Al9Ga6Gd5 in R-3m
functional: PBE+U
lattice constant a: 6.177 angstrom
c: 35.89 angstrom

cubic perovskite caesium cadmium fluoride, (001) in-plane biaxial strain of -1.6%
functional: DFT (PBEsol)
volume per atom: 17.4 Å³ per atom

Sn3Si7 in I-4m2, +1.5% [001] uniaxial strain
functional: optB88-vdW
mean density of states in a window of roughly ±0.2 eV centred on EF: 0.128 states/eV per atom

silver indium ditelluride in P-4m2, strained +1.2% in shear between [001] and [110]
functional: PBEsol+D3
energy difference ΔE with respect to the unstrained lattice: 0.242 meV atom⁻¹
shear stress τ: 0.188 GPa

GaS in R3m, on the lattice of GaSe
functional: PET-MAD-S 1.6+D3(BJ) (machine-learned potential)
lowest optical-branch frequency at the BZ center (negative for an imaginary mode): 70.47 cm⁻¹

Mo3TiN4 in P-6m2, -0.8% [11-20] uniaxial strain
functional: DFT (PBEsol)
theoretical E_gap: 0.00 eV

Ag6SnSb in Pmm2, +2% biaxial strain in the (001) plane
functional: DFT (PBEsol)
lattice constant a: 4.844 angstrom
lattice constant b: 6.078 angstrom
c: 5.078 angstrom
density ρ: 9.860 g/cm³
mean nearest-neighbor separation: 2.911 angstrom
min. Ag–1NN distance: 2.899 angstrom

YGaN2 in R3m
functional: DFT (PBE)
lowest optical-branch frequency at the BZ center (negative for an imaginary mode): 105.0 cm⁻¹

cubic strontium titanium oxide in Pm-3m
functional: DFT (PBE)
lowest optical-branch frequency at the BZ center (negative for an imaginary mode): -131.0 cm⁻¹
orientationally averaged electronic relative permittivity εr,∞: 6.336
n∞ (orientational average): 2.517
refractive index difference ne − no: 0.000
measured: electronic permittivity 6.2 (from n squared), refractive index 2.41 (visible light); SrTiO3 (phase not stated): size of the birefringence 0.0024 (single crystal, fully 18O-substituted, approximate low-temperature maximum, under 1.40 kV/cm along [110], rotating analyzer)

Pt2Gd3CaSi6 in P6/mmm
functional: PBE+U
theoretical k-mesh bandgap (can be wider than the actual bandgap, values under 0.1 eV given as 0): 0.00 eV

MgZnSe2 in P-4m2
functional: DFT (PBEsol)
density ρ: 4.250 g/cm³
mean nearest-neighbor separation: 2.493 angstrom
lattice constant a: 4.076 angstrom
c: 11.65 angstrom
⟨dNN⟩ (Se site, 4-fold coordination): 2.506 angstrom

RhPtCu2 in P4/mmm, on the lattice of RhPtAl2
functional: DFT (PBEsol)
mean density of states in a window of roughly ±0.2 eV centred on EF: 1.362 states/eV per atom
average electron speed at the Fermi level: 2.560 10⁵ m/s
spin polarization near the Fermi level: -31.64 %
maximum site-projected spin moment: 0.628 Bohr magnetons
ħω_p (directional average): 5.604 eV
ħω_p,ab: 5.474 eV

Co2Ta in Fd-3m
functional: DFT (PBE)
mean density of states in a window of roughly ±0.2 eV centred on EF: 1.490 states/eV per atom

Al2GaGdO6 in Cm
functional: HSE06+D3(BJ)
theoretical E_gap: 4.72 eV

lead fluosilicate in R-3, (10-10) in-plane biaxial strain of +1%
functional: r2SCAN meta-GGA
theoretical E_gap: 6.35 eV

Al2Cu2Co in R3m, (0001) in-plane biaxial strain of +2%
functional: LDA (VWN)
theoretical E_gap: 0.00 eV